formula  case  method  remark  harmonic wavenumber [cm⁻¹]  harmonic frequency ω of the deuterated analog (D for H) [cm⁻¹]
α-cristobalite SiO2(101) with 4.9 single silanols per nm²  band of the Si-O stretch of O bonded to Ru and Si (mixed with the Si-O stretch of OH bonded to Si; one mode per cell) at the reacting site after the step O-Ru(C5H5)* + HCOOH → O-Ru(O2CH)* + CpH (earlier: RuCp2 binds at O-H and loses Cp as CpH), 1.6 nm² cell  r2SCAN+rVV10  such values missed their lab check in r2SCAN+rVV10; the product may have lower forms  955  950